{"compound": "amorphous indium gallium zinc oxide with an atomic ratio of In:Ga:Zn = 1:1:4", "system": "In atom (bonded to 5 O at 2.10 to 2.26 Å), sample 4, generated by quenching, no defect introduced", "method": "r2SCAN meta-GGA", "remark": "such values missed their lab check, which had only other elements; a learned potential made the glass", "QCC C_Q for In-115 [MHz]": -176, "asymmetry parameter η of the electric field gradient tensor": 0.86}
{"compound": "isolated neutral Xe–Re atom pair", "system": "lowest-energy state found, ratio of the interatomic potential to the unscreened nuclear repulsion", "method": "scalar-relativistic r2SCAN", "remark": "not checked against measurements; lacks spin-orbit coupling, which matters here", "screening function at r = 1.2 Å": 0.00291, "screening function at r = 1.3 Å": 0.00212, "screening function at r = 1.4 Å": 0.00154, "screening function at r = 1.5 Å": 0.00111, "screening function at r = 1.6 Å": 0.000795, "screening function at r = 1.8 Å": 0.000415}
{"compound": "Al(C2H5)2* + RhCl(CO)2* → Al(C2H5)2Cl* + Rh(CO)2* on RhAl(110) (Al/Rh termination)", "method": "rev-vdW-DF2", "remark": "this method missed its lab check", "Ea relative to separately adsorbed reactants [eV]": 0.24}
{"compound": "gaseous CH3CH2CH2O", "method": "ωB97M-V//ωB97X-D3(BJ)", "remark": "not checked against measurements", "adiabatic ionisation energy to the rearranged cation [eV]": 6.09}
{"compound": "Si in place of Zr at the 180° domain wall on (100) in polar orthorhombic (Pca21) ZrO2", "system": "with the tetragonal pattern kept and the polar layers in register, charge 0, defect at (0, 0, 0) of the non-polar parent's cell, one defect per 51 Å² of wall, wall moving with oxygen staying in its cation tetrahedron", "method": "r2SCAN+rVV10", "remark": "not checked against measurements; the defect partly reverses its neighbours; the wall slides freely from some places; the fixed cell favours places midway through a step; depends on the cell's width; a well on the path isn't counted; only estimated from the clean wall's barrier", "overall migration barrier of the domain wall past the defect in the easier direction [eV]": 0.585, "highest overall energy barrier for domain-wall motion past the defect in the harder direction [eV]": 1.045}
{"compound": "amorphous phase of InGaZnO4 (3 K/ps quench)", "system": "O atom (bonded to 1 In, 1 Ga and 1 Zn; 3.16 Å from the defect) at an O vacancy (charge +2; the missing O was bonded to 2 Ga and 2 Zn; nearest metals Ga at 2.1 Å, Zn at 2.2 Å, Zn at 2.3 Å, Ga at 2.3 Å and In at 3.4 Å)", "method": "LAK on r2SCAN geometries", "remark": "such values missed their lab check; a learned potential made the glass", "C_Q (e²qQ/h) of ¹⁷O [MHz]": 4.60}
{"compound": "gas-phase reaction SiH2(C2H4) → SiH2 + C2H4", "method": "CCSD(T)//PBE0-D3(BJ)", "remark": "not checked against measurements", "bond dissociation energy at 298 K (as an enthalpy) [kJ/mol]": 184.6}
{"compound": "surface reaction Ti(C2H5)I3* + H* → TiI3* + C2H6* on the Al-terminated Al3Ti(110) surface", "method": "r2SCAN+rVV10//rev-vdW-DF2", "remark": "this method puts whole depositions too far uphill; may include the slab's own magnetism", "ΔE of reaction with adsorbates at infinite separation [eV]": -0.44}
{"compound": "polar orthorhombic (Pca21) ZrO2 with Sc on 6.25% of the cation sites and compensating vacancies on 1.56% of the O sites", "system": "(001) film at +2% biaxial strain, one quasi-random Zr30Sc2O63 cell", "method": "r2SCAN+rVV10", "volumetric mass density [g/cm³]": 5.708, "effective polar phonon frequency [cm-1]": 284}
{"compound": "an isolated pair of neutral Al and Co atoms", "system": "lowest electronic state found, head-on collision, by centre-of-mass energy", "method": "scalar-relativistic PBE0", "remark": "not checked against measurements", "minimum approach distance at an energy of 1 eV [Å]": 1.699, "minimum approach distance at an energy of 3 eV [Å]": 1.569, "minimum approach distance at an energy of 10 eV [Å]": 1.357, "minimum approach distance at an energy of 30 eV [Å]": 1.119, "minimum approach distance at an energy of 100 eV [Å]": 0.875, "minimum approach distance at an energy of 300 eV [Å]": 0.659}
{"compound": "RhH(CO)4 adsorbed on the Rh (111) facet", "method": "rev-vdW-DF2", "remark": "this method missed its lab check on binding energies; a bond is so stretched that an adsorbate may be little more than its pieces; some starts fell apart, so it may be short-lived", "G_ads (harmonic), 10 Pa, 200 °C [eV]": -2.35, "G_ads (harmonic), 10 Pa, 300 °C [eV]": -2.05, "G_ads (harmonic), 10 Pa, 400 °C [eV]": -1.76}
{"compound": "full-Heusler ScPt2Sn", "system": "structure optimized with r2SCAN", "method": "r2SCAN+SOC", "remark": "the lattice has imaginary phonons at 295 K in one or more functionals", "ρλ at constant λ [×10⁻¹⁶ Ω m²]": 10.7}
{"compound": "NiCp2 adsorbed on bare Cu(111)", "system": "molecularly adsorbed at 1.14 per nm²", "method": "vdW-DF2", "remark": "the same calculation in r2SCAN+rVV10 missed its lab check", "binding energy to the surface (negative if bound) [eV]": -0.57}
{"compound": "reaction CN* → C* + N* on N-terminated ε-TaN(10-11)", "method": "RPBE//rev-vdW-DF2", "forward activation barrier from the adsorbed reactant [eV]": 2.25}
{"compound": "(31-40) 180° domain wall in wurtzite BeO", "system": "kinked IDB*, kink spacing 3½ cells, migrating by kink motion, -4% biaxial strain perpendicular to the polar axis", "method": "r2SCAN+rVV10", "remark": "not checked against measurements", "domain wall formation energy per unit area [mJ/m²]": 300.7, "activation energy per unit area for moving the entire domain wall one step [mJ/m²]": 188.4, "field needed to eliminate the energy barrier to moving the whole wall at 0 K [MV/cm]": 40, "polarisation difference between the two domains separated by the wall [μC cm⁻²]": 275.4}
{"compound": "second intermediate in the aqueous cleavage of the Si-F bond of Si(OH)2F-F by water", "system": "3 further explicit waters, in pure water, associative path; at this point: adduct", "method": "B3LYP-D4/C-PCM", "Si–F distance to the leaving group [Å]": 1.725}